Crystal, Space group, Method, Mean distance from the Cd site to its 9 nearest neighbours [Å]
CdSO3, P21/m, DFT-PBEsol, 2.564